Formula, System, Theory, Remark, Result
P-on-In defect near the interface of Al2O3 on an In-terminated InP(001) substrate, "interface 1 (Al2O3 on the upper cation-terminated (001) face of InP), 0.9 Å into InP, bonded to 2 O + 2 P", DFT-HSE06, one site in one model; includes a wider rearrangement of the stack; this method missed its lab check, (+2/0) charge transition level above the VBM of InP 1.07 eV; conduction band minimum of InP minus the (+2/0) charge transition level 0.25 eV; (+2/0) charge transition level above the VBM of amorphous Al2O3 2.79 eV; (+2/0) charge transition level below the CBM of amorphous Al2O3 2.64 eV
interstitial H near the interface of HfO2 on In-terminated InP(001), "0.5 Å into the amorphous HfO2 from interface 2, the lower cation-terminated (001) face of InP against HfO2, bonded to 1 H at charge +1, bonded to 1 Hf + 1 In at charge -1", TASK, one site in one model; one charge is only metastable; the defect moves or rebonds away from this site; a charge may be bound only by the small cell; the same calculation in HSE06 missed its lab check, (+1/0) charge transition level above the VBM of InP 1.92 eV; (0/-1) charge transition level above the VBM of InP 1.79 eV